## Al5AsSb4 [R3m]
PBEsol results
vt (polycrystal): 2.699 km/s
elastic-constant Debye temperature TD: 295.0 K

## ordered Mg₀.₅Zn₀.₅Se [Pmc2₁, No. 26]
PBEsol results
vt (polycrystal): 2.127 km/s
elastic-constant Debye temperature TD: 245.8 K